Calculated properties

crystal, space group, theory, largest principal value of the r2SCAN BTE lattice thermal conductivity tensor at 300 K [W/(m K)]
orthorhombic Zr3N4, Pnma, DFT (r2SCAN), 8.07